DFT results

The In 3d core level of BiIn2S4 (space group Imma) (reference: indium, in space group 139) was studied in DFT (r2SCAN), where its binding energy from the Fermi level equals 444.49 eV, its binding energy shift equals 0.59 eV, its initial state part of the shift equals 0.75 eV and its screening part of the shift equals -0.15 eV.